Calculated properties

## W2Re (space group Fmmm)
PET-MAD-S 1.6 (machine-learned potential) results
minimum optical phonon frequency ω$_{min}$ at the Γ point (imaginary modes negative): 86.21 cm-1

## LiNa2SbI6 (space group P4/m)
SevenNet-l3i5+D3(BJ) (machine-learned potential) results
minimum optical phonon frequency ω$_{min}$ at the Γ point (imaginary modes negative): -64.64 cm-1

## trigonal ordered In$_{0.5}$Ga$_{0.5}$P (space group P3m1, no. 156)
PET-OMat-S (machine-learned potential) results
minimum optical phonon frequency ω$_{min}$ at the Γ point (imaginary modes negative): 59.94 cm-1

## orthorhombic Al$_{3}$PAs$_{2}$ (space group Cmc2$_{1}$, no. 36), +3% uniaxial strain along [010]
PBEsol results
minimum optical phonon frequency ω$_{min}$ at the Γ point (imaginary modes negative): 73.62 cm-1
direction-averaged optical dielectric constant: 9.242
orientationally averaged refractive index in the long-wavelength limit: 3.040

## tetragonal AgTl (space group P4/mmm, no. 123)
LDA results
minimum optical phonon frequency ω$_{min}$ at the Γ point (imaginary modes negative): 81.54 cm-1

## monoclinic ordered Sc$_{0.6}$Ga$_{0.4}$N (space group C2/m, no. 12)
PET-OMAD-S (machine-learned potential) results
minimum optical phonon frequency ω$_{min}$ at the Γ point (imaginary modes negative): 105.7 cm-1

## CuSe (space group P42/mmc)
AM05+U results
minimum optical phonon frequency ω$_{min}$ at the Γ point (imaginary modes negative): 96.86 cm-1

## tetragonal FePtCdPb (space group P4mm, no. 99)
SevenNet-l3i5 (machine-learned potential) results
minimum optical phonon frequency ω$_{min}$ at the Γ point (imaginary modes negative): 71.64 cm-1

## orthorhombic CsAsCl$_{4}$ (space group Cmmm, no. 65)
PBEsol results
minimum optical phonon frequency ω$_{min}$ at the Γ point (imaginary modes negative): -136.2 cm-1
direction-averaged optical dielectric constant: 3.470
orientationally averaged refractive index in the long-wavelength limit: 1.863

## hexagonal TiCu (space group P$\bar{6}$m2, no. 187)
MACE-MPA-0 (machine-learned potential) results
minimum optical phonon frequency ω$_{min}$ at the Γ point (imaginary modes negative): 116.5 cm-1

## GeSi5 (space group I-4m2), at 2 GPa
GFN1-xTB (tight binding) results
minimum optical phonon frequency ω$_{min}$ at the Γ point (imaginary modes negative): 92.03 cm-1

## Al2Cu (space group P-3m1), +0.5% uniaxial strain along [1-100]
EAM (force field) results
remark: doubtful: it relaxed to a cell whose proportions differ from the given one's by over 8%
minimum optical phonon frequency ω$_{min}$ at the Γ point (imaginary modes negative): 138.9 cm-1